Computed values

crystal, symmetry, system, theory, remark, result
NiZrGeAs, "P4/nmm, No. 129", at a pressure of 8 GPa, vdW-DF-C09, -, density of states N(E) averaged over approximately E_F ± 0.2 eV 0.696 states/eV per atom; spin polarization near E_F -22.37 %; maximum local spin moment 0.161 Bohr magnetons
Pb₂SnCdTe₄, "R3m, No. 160", "R3m chemical order, 10% hetero-pairs", PET-OMAD-S (machine-learned potential), -, cell volume per atom 31.1 Å^3/atom
Co₂Ag₃Ru₃, "Amm2, No. 38", -, DFT (r2SCAN), doubtful: it includes the strain energy of another functional's geometry, ΔE_f 0.48 eV/atom
Y₃IrCuNiAl₃, "P-6, No. 174", -, hybrid DFT (HSE06), -, computed E_gap 0.00 eV
Ca₄SnGeSe₆, "C2/m, No. 12", -, revTPSS, doubtful: it includes the strain energy of another functional's geometry, ΔE_f -1.53 eV/atom
SrCu₂O₃, "Cmmm, No. 65", "[001], [010] shear strain component = +2.4%", hybrid DFT (HSE06), -, computed E_gap 0.00 eV
Cd₅Sn₃, "P4/mmm, No. 123", using the In₅Sn₃ cell parameters, TM, -, computed E_gap 0.00 eV
Au, Fm-3m, -2.4% uniaxial strain along [110], DFT (r2SCAN), "doubtful: the k-mesh, or the interpolation on it, may be too coarse", maximum first-shell bond length around gold 3.053 Å; mean strain normal to the load axis 1.199 %